formula; system; theory; remark; stable charge q (EF at the ML WSe2 VBM) [e]; equilibrium charge state (EF at the 1L-WSe2 CBM) [e]
an O vacancy near the interface of amorphous Al2O3 on monolayer WSe2; 5.5 Å into the amorphous Al2O3 from interface 2, at a site bonded to 3 Al; HSE06+D3(BJ); "one site in one model; shallow levels aren't counted; includes a wider rearrangement of the stack; a lower structure may be missing"; 2; 0.00